First-principles data

Q: What does AK13 give for Mg4ZnS5 [R3m, No. 160] (uniaxial strain ε = +1.5% along [11-20])?
A: The calculated band gap is 4.08 eV.

Task: estimate the DFT (PBEsol) result for Ti2MoNi [P4/mmm] (on the lattice of Ti2MoPd).
Answer: density of states within about 0.2 eV of the Fermi level 0.956 states/eV per atom and mean Fermi velocity 2.922 10⁵ m/s